- Al(CH<sub>3</sub>)<sub>3</sub>/Ru(10-11) adsorption system: rev-vdW-DF2 (remark: some starts fell apart, so it may be short-lived) minimum adsorbate–surface Al–Ru distance 2.57 Å, minimum adsorbate–surface C–Ru distance 2.23 Å, longest Al-C bond length in the adsorbate 2.29 Å